ωB97X-D3(BJ) gives the activated complex in the gas-phase protolytic reaction between Ru(NH2)F4 and NH3 that yields Ru(NH2)2F3 and HF (on the doublet surface) an imaginary frequency ν‡ (absolute value) of 657 cm-1, a net charge of the first reactant fragment from Hirshfeld population analysis of -0.16 e and a spin density summed over the first reactant's atoms of 1.00.

rev-vdW-DF2 gives the reaction Cu(acac)* + H* → Cu* + Hacac* on Al/Cu-terminated θ-CuAl2(101) (Hacac: acetylacetone (enol), acac: acetylacetonate) (remark: the surface itself rearranges; a lower path, on which other bonds change too, may exist; an earlier saddle may be higher) a copper-oxygen distance in the activated complex (bond being broken) of 3.48 angstrom, a r(O···H) of the newly forming bond in the transition structure of 1.15 angstrom, an absolute value of the transition-state imaginary frequency, frozen slab of 758 cm-1, a net charge on the adsorbate at the saddle point (Bader partitioning) of -1.85 e and an E_ZPE(TS) − E_ZPE(IS) of -0.06 eV.

PBEsol at r²SCAN's lattice predicts that the C_{O}-Mg_{Hf} complex in polar orthorhombic hafnium dioxide (space group No. 29) (charge +4, at a 4-fold site of O, C1 symmetry, local vibrational mode: the highest of 4, mainly a stretch of O-C) (remark: its lab check passed, but had no case like this) has a mode frequency (harmonic) of 1467 cm-1.

rev-vdW-DF2 gives the reaction Ru(CH3)Cp(CO)2* → Ru(CH3)Cp(CO)* + CO* on Ru(0001) precovered with 7.5 CO per nm² (cell cross-section 1.59 nm^2) (remark: this method missed its lab check on clean surfaces' barriers) an energy barrier for the surface reaction from the adsorbed initial state of 0.38 eV, an ETS − E(gas-phase reactant) of -2.16 eV and a ΔETS relative to the clean surface (gas-phase reference for both) of 0.48 eV.